At the DFT-r2SCAN level, Ni6MoTi (space group Pmm2, orthorhombic) shows a ρ(300 K) for 8 nm × 8 nm wire (r2SCAN, SOC-corrected where applicable) of 33.9 micro-ohm cm, an electron momentum relaxation time at room temperature (Drude model) of 15.0 fs, a ρph(77 K) from Ziman's formula (r2SCAN, with any SOC correction) of 3.62 micro-ohm cm, a Drude plasma frequency calculated with r2SCAN of 3.21 eV, a r2SCAN phonon-limited temperature coefficient of resistivity α at room temperature with any correction for spin-orbit coupling of 0.380 % per K and a resistivity along the most resistive direction divided by that along the least resistive (r²SCAN, any spin-orbit correction included) of 2.16.
According to DFT-r2SCAN, Ti3GeO (space group Cmcm, orthorhombic) (spin-orbit: if heavy) has a ρ(300 K) for 8 nm × 8 nm wire (r2SCAN, SOC-corrected where applicable) of 53.3 micro-ohm cm.
At the DFT-r2SCAN level, Sc4CaO6 (space group C2/m, monoclinic) (spin-orbit: if heavy) shows a ρ(300 K) for 8 nm × 8 nm wire (r2SCAN, SOC-corrected where applicable) of 49.4 micro-ohm cm.
At the DFT-r2SCAN level, Tm2CdIn5 (space group P4/mmm) (spin-orbit: if heavy) shows a ρ(300 K) for 8 nm × 8 nm wire (r2SCAN, SOC-corrected where applicable) of 29.3 micro-ohm cm.
At the DFT-r2SCAN level, Mg5Ga2 (pentamagnesium digallide) (space group Ibam, orthorhombic) shows a ρ(300 K) for 8 nm × 8 nm wire (r2SCAN, SOC-corrected where applicable) of 31.6 micro-ohm cm, a Drude relaxation time at room temperature (r2SCAN, with any spin-orbit correction) of 11.1 fs, a ρph(77 K) from Ziman's formula (r2SCAN, with any SOC correction) of 2.73 micro-ohm cm, a r²SCAN intraband plasma frequency with spin-orbit coupling correction, if any of 5.13 eV, a r2SCAN phonon-limited temperature coefficient of resistivity α at room temperature with any correction for spin-orbit coupling of 0.361 % per K and an electrical resistivity anisotropy ratio (max/min) of 1.13.
According to DFT-r2SCAN, MgSc2O (space group R-3m, rhombohedral) has a ρ(300 K) for 8 nm × 8 nm wire (r2SCAN, SOC-corrected where applicable) of 66.3 micro-ohm cm, a Drude relaxation time at room temperature (r2SCAN, with any spin-orbit correction) of 10.3 fs, a ρph(77 K) from Ziman's formula (r2SCAN, with any SOC correction) of 4.56 micro-ohm cm, a r²SCAN intraband plasma frequency with spin-orbit coupling correction, if any of 3.09 eV, a r2SCAN phonon-limited temperature coefficient of resistivity α at room temperature with any correction for spin-orbit coupling of 0.406 % per K and an electrical resistivity anisotropy ratio (max/min) of 1.29.
According to DFT-r2SCAN, In5PdLa (space group P4/mmm, tetragonal) has a ρ(300 K) for 8 nm × 8 nm wire (r2SCAN, SOC-corrected where applicable) of 29.9 micro-ohm cm, a Drude relaxation time at room temperature (r2SCAN, with any spin-orbit correction) of 9.4 fs, a ρph(77 K) from Ziman's formula (r2SCAN, with any SOC correction) of 3.77 micro-ohm cm, a Drude plasma frequency calculated with r2SCAN of 5.37 eV, a r2SCAN phonon-limited temperature coefficient of resistivity α at room temperature with any correction for spin-orbit coupling of 0.344 % per K and a resistivity along the most resistive direction divided by that along the least resistive (r²SCAN, any spin-orbit correction included) of 1.67.
At the DFT-r2SCAN level, Sc3SiS2 (space group Immm) shows a ρ(300 K) for 8 nm × 8 nm wire (r2SCAN, SOC-corrected where applicable) of 28.2 micro-ohm cm, a Drude relaxation time at room temperature (r2SCAN, with any spin-orbit correction) of 16.2 fs, a ρph(77 K) from Ziman's formula (r2SCAN, with any SOC correction) of 1.55 micro-ohm cm, a r²SCAN intraband plasma frequency with spin-orbit coupling correction, if any of 4.18 eV, a r2SCAN phonon-limited temperature coefficient of resistivity α at room temperature with any correction for spin-orbit coupling of 0.401 % per K and an electrical resistivity anisotropy ratio (max/min) of 1.20.
At the DFT-r2SCAN level, Ag3Cd2 (space group C2/m) (spin-orbit: if heavy) shows a ρ(300 K) for 8 nm × 8 nm wire (r2SCAN, SOC-corrected where applicable) of 14.5 micro-ohm cm.
At the DFT-r2SCAN level, CrB-type vanadium monoboride (space group Cmcm, orthorhombic) shows a ρ(300 K) for 8 nm × 8 nm wire (r2SCAN, SOC-corrected where applicable) of 22.2 micro-ohm cm, a Drude relaxation time at room temperature (r2SCAN, with any spin-orbit correction) of 28.2 fs, a ρph(77 K) from Ziman's formula (r2SCAN, with any SOC correction) of 0.36 micro-ohm cm, a r²SCAN intraband plasma frequency with spin-orbit coupling correction, if any of 4.15 eV, a temperature coefficient of the phonon-limited resistivity at room temperature of 0.494 % per K and a resistivity along the most resistive direction divided by that along the least resistive (r²SCAN, any spin-orbit correction included) of 1.52.
At the DFT-r2SCAN level, CuRu2Y3 (space group P4/mmm, tetragonal) (spin-orbit: if heavy) shows a ρ(300 K) for 8 nm × 8 nm wire (r2SCAN, SOC-corrected where applicable) of 17.3 micro-ohm cm.
According to DFT-r2SCAN, Sc2NaS3 (space group P-3m1, trigonal) (spin-orbit: if heavy) has a ρ(300 K) for 8 nm × 8 nm wire (r2SCAN, SOC-corrected where applicable) of 54.8 micro-ohm cm.
At the DFT-r2SCAN level, L12 AgCu3 (space group Pm-3m, cubic) shows a ρ(300 K) for 8 nm × 8 nm wire (r2SCAN, SOC-corrected where applicable) of 11.7 micro-ohm cm, a Drude relaxation time at room temperature (r2SCAN, with any spin-orbit correction) of 26.7 fs, a phonon contribution to the electrical resistivity at 77 K (Ziman formula) of 0.43 micro-ohm cm, a r²SCAN intraband plasma frequency with spin-orbit coupling correction, if any of 8.53 eV, a r2SCAN phonon-limited temperature coefficient of resistivity α at room temperature with any correction for spin-orbit coupling of 0.356 % per K and a resistivity along the most resistive direction divided by that along the least resistive (r²SCAN, any spin-orbit correction included) of 1.00.
According to DFT-r2SCAN, Ni6Zn5Al (space group P2/m) has a ρ(300 K) for 8 nm × 8 nm wire (r2SCAN, SOC-corrected where applicable) of 15.2 micro-ohm cm, a Drude relaxation time at room temperature (r2SCAN, with any spin-orbit correction) of 28.4 fs, a ρph(77 K) from Ziman's formula (r2SCAN, with any SOC correction) of 0.65 micro-ohm cm, a r²SCAN intraband plasma frequency with spin-orbit coupling correction, if any of 6.21 eV, a r2SCAN phonon-limited temperature coefficient of resistivity α at room temperature with any correction for spin-orbit coupling of 0.367 % per K and a resistivity along the most resistive direction divided by that along the least resistive (r²SCAN, any spin-orbit correction included) of 2.01.
At the DFT-r2SCAN level, TiGeSi (space group Cmcm) (spin-orbit: if heavy) shows a ρ(300 K) for 8 nm × 8 nm wire (r2SCAN, SOC-corrected where applicable) of 34.6 micro-ohm cm.
According to DFT-r2SCAN, Ni4La3Ge4 (space group Immm, orthorhombic) has a ρ(300 K) for 8 nm × 8 nm wire (r2SCAN, SOC-corrected where applicable) of 83.1 micro-ohm cm, a Drude relaxation time at room temperature (r2SCAN, with any spin-orbit correction) of 6.2 fs, a ρph(77 K) from Ziman's formula (r2SCAN, with any SOC correction) of 15.53 micro-ohm cm, a r²SCAN intraband plasma frequency with spin-orbit coupling correction, if any of 3.18 eV, a r2SCAN phonon-limited temperature coefficient of resistivity α at room temperature with any correction for spin-orbit coupling of 0.348 % per K and an electrical resistivity anisotropy ratio (max/min) of 1.42.
According to DFT-r2SCAN, YRhGa (space group Pnma) has a ρ(300 K) for 8 nm × 8 nm wire (r2SCAN, SOC-corrected where applicable) of 35.7 micro-ohm cm, an electron momentum relaxation time at room temperature (Drude model) of 7.46 fs, a ρph(77 K) from Ziman's formula (r2SCAN, with any SOC correction) of 9.18 micro-ohm cm, a Drude plasma frequency calculated with r2SCAN of 3.70 eV, a r2SCAN phonon-limited temperature coefficient of resistivity α at room temperature with any correction for spin-orbit coupling of 0.349 % per K and a resistivity along the most resistive direction divided by that along the least resistive (r²SCAN, any spin-orbit correction included) of 6.09.
At the DFT-r2SCAN level, Pr2C2H (space group C2/c, monoclinic) shows a ρ(300 K) for 8 nm × 8 nm wire (r2SCAN, SOC-corrected where applicable) of 112.5 micro-ohm cm, a Drude relaxation time at room temperature (r2SCAN, with any spin-orbit correction) of 12.5 fs, a phonon contribution to the electrical resistivity at 77 K (Ziman formula) of 10.78 micro-ohm cm, a r²SCAN intraband plasma frequency with spin-orbit coupling correction, if any of 2.33 eV, a r2SCAN phonon-limited temperature coefficient of resistivity α at room temperature with any correction for spin-orbit coupling of 0.408 % per K and a resistivity along the most resistive direction divided by that along the least resistive (r²SCAN, any spin-orbit correction included) of 2.44.
According to DFT-r2SCAN, ZrSc3N4 (space group Cmmm, orthorhombic) has a ρ(300 K) for 8 nm × 8 nm wire (r2SCAN, SOC-corrected where applicable) of 25.9 micro-ohm cm, an electron momentum relaxation time at room temperature (Drude model) of 17.1 fs, a ρph(77 K) from Ziman's formula (r2SCAN, with any SOC correction) of 0.39 micro-ohm cm, a Drude plasma frequency calculated with r2SCAN of 5.07 eV, a r2SCAN phonon-limited temperature coefficient of resistivity α at room temperature with any correction for spin-orbit coupling of 0.524 % per K and a resistivity along the most resistive direction divided by that along the least resistive (r²SCAN, any spin-orbit correction included) of 1.01.
At the DFT-r2SCAN level, CoAl6Si2 (space group P-62m) shows a ρ(300 K) for 8 nm × 8 nm wire (r2SCAN, SOC-corrected where applicable) of 17.6 micro-ohm cm, a Drude relaxation time at room temperature (r2SCAN, with any spin-orbit correction) of 15.7 fs, a ρph(77 K) from Ziman's formula (r2SCAN, with any SOC correction) of 1.43 micro-ohm cm, a r²SCAN intraband plasma frequency with spin-orbit coupling correction, if any of 5.13 eV, a temperature coefficient of the phonon-limited resistivity at room temperature of 0.388 % per K and a resistivity along the most resistive direction divided by that along the least resistive (r²SCAN, any spin-orbit correction included) of 2.80.
According to DFT-r2SCAN, YCCl (space group C2/m, monoclinic) has a ρ(300 K) for 8 nm × 8 nm wire (r2SCAN, SOC-corrected where applicable) of 37.2 micro-ohm cm, a Drude relaxation time at room temperature (r2SCAN, with any spin-orbit correction) of 5.9 fs, a ρph(77 K) from Ziman's formula (r2SCAN, with any SOC correction) of 7.65 micro-ohm cm, a r²SCAN intraband plasma frequency with spin-orbit coupling correction, if any of 3.86 eV, a r2SCAN phonon-limited temperature coefficient of resistivity α at room temperature with any correction for spin-orbit coupling of 0.405 % per K and an electrical resistivity anisotropy ratio (max/min) of 295.25.
According to DFT-r2SCAN, InV2C (space group P6_3/mmc, hexagonal) has a ρ(300 K) for 8 nm × 8 nm wire (r2SCAN, SOC-corrected where applicable) of 36.0 micro-ohm cm, a Drude relaxation time at room temperature (r2SCAN, with any spin-orbit correction) of 13.5 fs, a ρph(77 K) from Ziman's formula (r2SCAN, with any SOC correction) of 2.24 micro-ohm cm, a r²SCAN intraband plasma frequency with spin-orbit coupling correction, if any of 3.68 eV, a r2SCAN phonon-limited temperature coefficient of resistivity α at room temperature with any correction for spin-orbit coupling of 0.427 % per K and an electrical resistivity anisotropy ratio (max/min) of 1.52.
According to DFT-r2SCAN, Ni2CaGe2 (space group I4/mmm, tetragonal) has a ρ(300 K) for 8 nm × 8 nm wire (r2SCAN, SOC-corrected where applicable) of 26.6 micro-ohm cm, a Drude relaxation time at room temperature (r2SCAN, with any spin-orbit correction) of 9.4 fs, a ρph(77 K) from Ziman's formula (r2SCAN, with any SOC correction) of 3.26 micro-ohm cm, a r²SCAN intraband plasma frequency with spin-orbit coupling correction, if any of 5.34 eV, a r2SCAN phonon-limited temperature coefficient of resistivity α at room temperature with any correction for spin-orbit coupling of 0.356 % per K and a resistivity along the most resistive direction divided by that along the least resistive (r²SCAN, any spin-orbit correction included) of 1.15.
At the DFT-r2SCAN level, cubic dititanium carbide shows a ρ(300 K) for 8 nm × 8 nm wire (r2SCAN, SOC-corrected where applicable) of 47.9 micro-ohm cm, a Drude relaxation time at room temperature (r2SCAN, with any spin-orbit correction) of 24.0 fs, a ρph(77 K) from Ziman's formula (r2SCAN, with any SOC correction) of 1.90 micro-ohm cm, a r²SCAN intraband plasma frequency with spin-orbit coupling correction, if any of 2.73 eV, a r2SCAN phonon-limited temperature coefficient of resistivity α at room temperature with any correction for spin-orbit coupling of 0.445 % per K and an electrical resistivity anisotropy ratio (max/min) of 1.00.
According to DFT-r2SCAN, α-titanium has a ρ(300 K) for 8 nm × 8 nm wire (r2SCAN, SOC-corrected where applicable) of 59.4 micro-ohm cm, a Drude relaxation time at room temperature (r2SCAN, with any spin-orbit correction) of 6.8 fs, a ρph(77 K) from Ziman's formula (r2SCAN, with any SOC correction) of 7.32 micro-ohm cm, a r²SCAN intraband plasma frequency with spin-orbit coupling correction, if any of 3.92 eV, a r2SCAN phonon-limited temperature coefficient of resistivity α at room temperature with any correction for spin-orbit coupling of 0.364 % per K and a resistivity along the most resistive direction divided by that along the least resistive (r²SCAN, any spin-orbit correction included) of 1.04.
At the DFT-r2SCAN level, EuGe2-type calcium disilicide shows a ρ(300 K) for 8 nm × 8 nm wire (r2SCAN, SOC-corrected where applicable) of 55.7 micro-ohm cm, a Drude relaxation time at room temperature (r2SCAN, with any spin-orbit correction) of 23.6 fs, a ρph(77 K) from Ziman's formula (r2SCAN, with any SOC correction) of 2.77 micro-ohm cm, a r²SCAN intraband plasma frequency with spin-orbit coupling correction, if any of 2.97 eV, a r2SCAN phonon-limited temperature coefficient of resistivity α at room temperature with any correction for spin-orbit coupling of 0.398 % per K and a resistivity along the most resistive direction divided by that along the least resistive (r²SCAN, any spin-orbit correction included) of 1.62.
At the DFT-r2SCAN level, Zn3Ni2Sc3 (space group Cmcm, orthorhombic) (spin-orbit: if heavy) shows a ρ(300 K) for 8 nm × 8 nm wire (r2SCAN, SOC-corrected where applicable) of 59.6 micro-ohm cm.
At the DFT-r2SCAN level, Sc8As4S3 (space group C2/m) shows a ρ(300 K) for 8 nm × 8 nm wire (r2SCAN, SOC-corrected where applicable) of 66.6 micro-ohm cm, an electron momentum relaxation time at room temperature (Drude model) of 12.5 fs, a ρph(77 K) from Ziman's formula (r2SCAN, with any SOC correction) of 4.98 micro-ohm cm, a Drude plasma frequency calculated with r2SCAN of 2.95 eV, a r2SCAN phonon-limited temperature coefficient of resistivity α at room temperature with any correction for spin-orbit coupling of 0.384 % per K and a resistivity along the most resistive direction divided by that along the least resistive (r²SCAN, any spin-orbit correction included) of 1.10.
At the DFT-r2SCAN level, Er2Mg2Rh (space group I4/mmm) shows a ρ(300 K) for 8 nm × 8 nm wire (r2SCAN, SOC-corrected where applicable) of 22.0 micro-ohm cm, a Drude relaxation time at room temperature (r2SCAN, with any spin-orbit correction) of 13.0 fs, a phonon contribution to the electrical resistivity at 77 K (Ziman formula) of 3.19 micro-ohm cm, a r²SCAN intraband plasma frequency with spin-orbit coupling correction, if any of 4.74 eV, a r2SCAN phonon-limited temperature coefficient of resistivity α at room temperature with any correction for spin-orbit coupling of 0.351 % per K and a resistivity along the most resistive direction divided by that along the least resistive (r²SCAN, any spin-orbit correction included) of 1.55.
At the DFT-r2SCAN level, Ba2Nb5O9 (space group P4/mmm) shows a ρ(300 K) for 8 nm × 8 nm wire (r2SCAN, SOC-corrected where applicable) of 39.4 micro-ohm cm, a Drude relaxation time at room temperature (r2SCAN, with any spin-orbit correction) of 21.7 fs, a ρph(77 K) from Ziman's formula (r2SCAN, with any SOC correction) of 1.65 micro-ohm cm, a r²SCAN intraband plasma frequency with spin-orbit coupling correction, if any of 3.08 eV, a r2SCAN phonon-limited temperature coefficient of resistivity α at room temperature with any correction for spin-orbit coupling of 0.451 % per K and a resistivity along the most resistive direction divided by that along the least resistive (r²SCAN, any spin-orbit correction included) of 6.37.
According to DFT-r2SCAN, Sc2N (space group Fd-3m) (spin-orbit: if heavy) has a ρ(300 K) for 8 nm × 8 nm wire (r2SCAN, SOC-corrected where applicable) of 52.5 micro-ohm cm.
At the DFT-r2SCAN level, Pd4SrSi2 (space group P4_2/mnm, tetragonal) shows a ρ(300 K) for 8 nm × 8 nm wire (r2SCAN, SOC-corrected where applicable) of 27.6 micro-ohm cm, a Drude relaxation time at room temperature (r2SCAN, with any spin-orbit correction) of 9.9 fs, a ρph(77 K) from Ziman's formula (r2SCAN, with any SOC correction) of 4.32 micro-ohm cm, a r²SCAN intraband plasma frequency with spin-orbit coupling correction, if any of 4.29 eV, a r2SCAN phonon-limited temperature coefficient of resistivity α at room temperature with any correction for spin-orbit coupling of 0.366 % per K and an electrical resistivity anisotropy ratio (max/min) of 1.83.